DFT results

Calculations on PbZrO₄ (I4₁/a, #88) with r2SCAN meta-GGA yield a conduction-band effective mass of 0.45 m_0.